DFT results

strontium tin selenide Sr2SnSe3 (space group C2/c); r2SCAN+rVV10; average Bader charge of Sr: 1.50 e; average Bader charge of Sn: 0.92 e; average Bader charge of Se: -1.31 e
La6As5F (space group C2/m); r2SCAN+rVV10; mean imaginary part of the interband dielectric function from 800 to 2500 nm: 2.7